Simulation summary

Within HSE06, C$_{28}$H$_{28}$Br$_2$N$_2$O$_{12}$ in P$\bar{1}$ is found to have a calculated minimum direct band gap of 3.16 eV and a calculated E$_g$ (with SOC) of 3.07 eV.
Ca$_2$MnO$_3$ in I4/mmm was studied in r2SCAN+U, where its calculated minimum direct band gap equals 3.61 eV.